formula, space group, functional, ΔHf [eV per atom], lab value
Zr5O2, C2/c, DFT-PBEsol, -1.67, -
Sr4Bi6O19, No. 197, r2SCANh, -1.55, -
CuGa2AsTe2, No. 119, r2SCAN+rVV10, -0.34, -
ruarsite (RuAsS), No. 14, DFT-r2SCAN, -0.60, -
CsSm2CuSe4, Cmcm, DFT-r2SCAN, -1.76, -
PbLa2Se4, No. 122, r2SCAN+rVV10, -1.86, -
ilmenite KSbO3, -, r2SCAN+rVV10, -1.83, -
In2BiP, I-42d, r2SCAN+rVV10, -0.16, -
AgV2O6, No. 2, DFT-HSE06, -1.84, -
Fe4Ni5Zn, No. 47, DFT-r2SCAN, -0.11, -
Ba3FeSbO7, No. 107, r2SCAN+U, -2.50, -
ScAl2, No. 65, DFT-r2SCAN, -0.46, ScAl2 (Fd-3m): formation enthalpy = -141.6 kJ/mol (reaction calorimetry)
Cu2CdSn3S8, No. 166, r2SCAN+rVV10, -0.54, -
ErMo6S8, R-3, DFT-r2SCAN, -1.06, -
BiAsSe3, No. 160, optB86b-vdW, -0.23, -
chalcopyrite CuGaTe2, I-42d, HSEsol, -0.40, formation enthalpy = -168.2 kJ/mol